Calculations on Fe diffusion by exchange with a vacancy in IrSi in Pnma, No. 62 (at an Ir lattice site with a paired Ir vacancy, cell axes ordered b < a < c) with DFT (r2SCAN) yield a q_Bader(Fe) at the transition state of 0.20 e, a local magnetic moment on Fe in the transition state of 2.06 μB, a saddle-point relaxation volume of -0.7 Å³, a closest Fe-Si contact in the saddle-point configuration of 2.32 angstrom and a closest Fe-Ir contact in the saddle-point configuration of 2.58 angstrom.
With PBEsol ΔSCF on r²SCAN+rVV10 geometries, we obtain for a C atom (in C4H10Al; bonded to 3 H and C; one of 2 alike) of reacted AlEt3 (split into C4H10Al (on Hf and O) and C2H5 (on Hf)) on clean monoclinic HfO₂(001) slab (θ = 0.95 nm⁻²) (remark: not checked against measurements; the surface is metastable, as it has a lower form; other products may be lower) a C 1s binding energy shift relative to C bonded to 3 H and C in gas-phase AlEt3 of -0.61 eV.